{"compound": "LaY5O9", "space_group": "Cm", "system": "Sr substituting for Y (site 3 of 5), 20% Sr", "method": "vdW-DF2", "remark": "doubtful: a missing or small moment may come from starting with too little spin, or none", "calculated widest band gap in the vicinity of the Fermi level [eV]": 4.027, "calculated energy gap between occupied and unoccupied states [eV]": 0.000}
{"compound": "ordered Sn0.5Ge0.5O2", "space_group": "Cmmm", "system": "neutral vacancy on the Sn sublattice (V_{Sn}), supercell size: 24 atoms, reference: pure elements", "method": "MACE-MPA-0 (machine-learned potential)", "defect formation energy [eV]": 10.28}
{"compound": "Tl2AlInSe4", "space_group": "I-42m", "system": "(1 0 0)-oriented surface, 8.0 Å thick film", "method": "rev-vdW-DF2", "electron affinity (EA) [eV]": 4.99}
{"compound": "MoSeTe", "space_group": "P6_3mc", "system": "2D sheet, 2-layer", "method": "rSCAN", "remark": "doubtful", "IP [eV]": 4.30}
{"compound": "CoAgSn2", "space_group": "Pmn21", "system": "(010) surface, 6.9 Å film", "method": "WC", "D(E) averaged from about 0.2 eV below to about 0.2 eV above E_F [states/eV per atom]": 0.902}
{"compound": "t-BaSnF4", "system": "2D sheet, 2-layer", "method": "optB86b-vdW", "calculated band gap [eV]": 3.42}
{"compound": "ordered Cs0.75K0.25Cl", "space_group": "Im-3m", "method": "LDA", "relative permittivity ε_r (electronic contribution, averaged over directions)": 3.078, "long-wavelength index of refraction (isotropic average)": 1.754, "signed birefringence (n_ε − n_ω)": 0.000}
{"compound": "SnSiO4", "space_group": "P21", "system": "Ge substituting for Sn, 1 in 6", "method": "PBEsol", "remark": "doubtful", "ΔE_sub [eV]": -1.01}
{"compound": "ZrSnSe4", "space_group": "Imma", "system": "(110) surface, 10.9 Å film", "method": "PBE", "average nearest-neighbor distance [angstrom]": 2.613, "slab thickness between the outermost nuclei [angstrom]": 9.172, "closest atom–atom distance [angstrom]": 2.551}
{"compound": "hcp Al", "space_group": "P6_3/mmc", "method": "PBE", "remark": "doubtful", "D(E) averaged from about 0.4 eV below to about 0.4 eV above E_F [states/eV per atom]": 0.448}
{"compound": "W3Mo4", "space_group": "C2/m", "method": "PET-MAD-S 1.6 (machine-learned potential)", "VRH shear modulus G [GPa]": 107.2, "Hill-averaged Young's modulus [GPa]": 274.6}
{"compound": "Ga4AlP5", "space_group": "Imm2", "system": "(100) surface, 7.8 Å film", "method": "PBE", "calculated band gap [eV]": 1.36}
{"compound": "VNbC2", "space_group": "R-3m", "system": "neutral vacancy on the Nb sublattice (v_{Nb}), 28-atom supercell", "method": "PBE", "D(E) averaged from about 0.4 eV below to about 0.4 eV above E_F [states/eV per atom]": 0.392}
{"compound": "KLiTe", "space_group": "P4/nmm", "system": "Ba at the K position (Ba_{K}), 1 of 8 replaced", "method": "PBEsol", "remark": "doubtful: the moment doesn't fit the electron count, so bands are partly filled on this k-mesh", "total magnetic moment per cell [μB]": 0.829, "maximum atom-resolved spin moment [μB]": 0.049}
{"compound": "BiCuSeO", "space_group": "P4/nmm", "method": "r²SCAN", "lattice constant a [angstrom]": 3.921, "c lattice constant [angstrom]": 9.026, "measured": "a = 3.927, c = 8.929 Å (ZrCuSiAs type)"}
{"compound": "D03 Fe3Al", "system": "(1 1 0)-oriented surface, 4.0 Å thick film", "method": "r²SCAN", "net magnetic moment μ [μB/atom]": 1.88}